Computed values

At the SOGGA level, Sc2IrNi2Pt (C2/m) (remark: doubtful: the cell and its end members may not have kept one structure) shows a mixing energy relative to Sc2IrNi3 and Sc2IrPt3 in the R-3m structure of -52.81 meV per atom.